Within PBEsol, monoclinic ordered InHf0.5Zr0.5F5 (space group Cm) (remark: doubtful) is found to have a directionally averaged hole effective mass (harmonic mean) of 1.301 m₀.
Within rev-vdW-DF2, triclinic ordered Cd0.375Hg0.625O (space group P1) (at 6 GPa) (remark: doubtful) is found to have a directionally averaged hole effective mass (harmonic mean) of 1.100 m₀.